Computed values

* Ag1 O8 Rh1 S2 (C2/m), (001) surface, terminated by half a plane of Ag, with O beneath, from the bulk band edges: HSE ionisation energy 6.6 eV
* Ag1 Al1 Se1 Te1 (Cc), (110) surface, Ag-terminated, with Te beneath, from the bulk band edges: r2SCAN+rVV10 ionisation energy 5.5 eV
* cubic boron arsenide (F-43m), (100) surface, terminated by half a plane of As, with B beneath, from the bulk band edges: r²SCAN ionisation energy 5.2 eV
* ZnF2 (Pbcn), (010) surface, ending in 2 F over Zn, from the bulk band edges: HSE ionisation energy 9.7 eV
* Ba4ZrN4 (barium zirconium nitride) (P-1), (011) surface, Ba-terminated, with Ba and N beneath, from the bulk band edges: r²SCAN (remark: The ionisation energy lies outside the usual range, so it may be wrong) ionisation energy 1.7 eV
* Ba3Y2O6 (barium yttrium oxide) (I4/mmm), (001) surface, O-terminated, with Ba beneath, from the bulk band edges: HSE ionisation energy 5.0 eV
* S7 Sb2 Zr2 (Imm2), (010) surface, S-terminated, with Sb and 2 S beneath, from the bulk band edges: r2SCAN+rVV10 ionisation energy 6.1 eV
* CsP7 (cesium phosphide) (Pbcm), (110) surface, terminated by 2 Cs, with P beneath, from the bulk band edges: r2SCAN+rVV10 ionisation energy 3.4 eV
* BaMo2TeO9 (P21), (100) surface, ending in O (out of 3 O) over 2 O (out of 3 O) and Mo2O, from the bulk band edges: r²SCAN ionisation energy 8.5 eV
* barium molybdate (I4_1/amd), (101) surface, Ba-terminated, with 2 O beneath, from the bulk band edges: HSE ionisation energy 6.6 eV
* sodium hexafluoroaluminate (Immm), (001) surface, NaF-terminated, with NaAlF4 beneath, from the bulk band edges: r²SCAN ionisation energy 7.9 eV
* Sr2PdO3 (strontium palladium oxide) (Immm), (110) surface, O-terminated, with Sr2PdO2 beneath, from the bulk band edges: HSE ionisation energy 6.1 eV
* beryllium carbide (Fm-3m), (110) surface, terminated by half a plane of Be2C, with Be2C beneath, from the bulk band edges: r²SCAN ionisation energy 4.4 eV
* La4Cu6MnS10 (P-1), (01-1) surface, ending in Cu over S, from the bulk band edges: r²SCAN ionisation energy 4.8 eV
* C18H12Dy2O14 (P-1), (110) surface, terminated by H (out of HO), with O (out of HO), half a plane of H, H (out of HO), O (out of HO) and 2 C beneath, from the bulk band edges: r2SCAN+rVV10 (remark: 4f levels left out) ionisation energy 6.9 eV
* Mg5 Se4 Te1 (I-4m2), (001) surface, terminated by half a plane of Te, with Mg beneath, from the bulk band edges: r2SCAN+rVV10 ionisation energy 7.2 eV
* YCuHfS4 (Imma), (001) surface, ending in Cu over 2 S, from the bulk band edges: HSE ionisation energy 5.7 eV
* Fe3 O3 Se2 Sr2 (Pbam), (110) surface, SrSe-terminated, with O beneath, from the bulk band edges: HSE ionisation energy 4.2 eV
* Ca2TeO5 (C2/c), (11-2) surface, ending in O over 2 O, from the bulk band edges: r²SCAN ionisation energy 6.9 eV
* Cs2Li3I5 (cesium lithium iodide) (C2/m), (001) surface, terminated by half a plane of I, with I and Li beneath, from the bulk band edges: r2SCAN+rVV10 ionisation energy 7.0 eV
* Gd2(C3H2O6)3·6H2O (R32), (01-12) surface, terminated by O (out of HO), with C, H (out of HO) and CHO beneath, from the bulk band edges: r2SCAN+rVV10 ionisation energy 7.4 eV
* Cd2ZnO3 (cadmium zinc oxide) (Imm2), (100) surface, Cd2ZnO3-terminated, with Cd2ZnO3 beneath, from the bulk band edges: HSE ionisation energy 6.5 eV
* BaSrFe4O8 (P-31m), (10-10) surface, ending in BaSrO2 over Fe2O3, from the bulk band edges: HSE ionisation energy 5.6 eV
* Rb2SnTe5 (I4/mcm), (100) surface, ending in 2 Te over Rb2SnTe, from the bulk band edges: HSE ionisation energy 5.1 eV